| formula | space group | case | functional | result |
|---|---|---|---|---|
| wurtzite GaN | P63mc | interstitial Ti, charge +2, spin 1, about C3v symmetry, nucleus: N with 4 Ga at 1.91 to 1.95 Å, 4.14 Å from the atom with the most spin, mean of 3 alike | HSE06 | isotropic part of the nitrogen-14 hyperfine tensor 1.45 MHz; b(¹⁴N) in A∥ = a + 2b 0.14 MHz; ¹⁴N nuclear quadrupole coupling constant 0.30 MHz; ηQ 0.11; net spin within the atom's Voronoi cell 0.004 electrons; Ns↑ − Ns↓ in the atom's PAW sphere 0.001 electrons |
| quartz (silicon(IV) oxide) | P3221 | N_i defect, charge 0, spin 1/2, about C1 symmetry, nucleus: N with 1 O at 1.31 Å and 2 Si at 1.74 Å, part of the defect, 1.31 Å from the atom with the most spin | DD-PBE0 on HSE06 geometries | isotropic part of the nitrogen-14 hyperfine tensor 13.7 MHz; b(¹⁴N) in A∥ = a + 2b 19.1 MHz; ¹⁴N nuclear quadrupole coupling constant 4.03 MHz; net spin within the atom's Voronoi cell 0.346 electrons |